Computed values

At the r2SCAN+rVV10//rev-vdW-DF2 level, the reaction HCOOH* → HCOO* + H* on Ru(0001) precovered with 1.3 (EtCp) per nm² (1.59 nm² cell) (remark: not checked against measurements) shows a ΔrE for separately adsorbed species of -1.42 eV. According to RPBE//rev-vdW-DF2, the reaction MoO(PhEt)* → Mo(PhEt)* + O* on Mo(321) (PhEt: ethylbenzene) (remark: this method puts whole depositions too far uphill) has a ΔrE for separately adsorbed species of 0.10 eV.